First-principles data

TlY (space group Pm-3m), on the lattice of MgTl by LDA → calculated electronic band gap 0.00 eV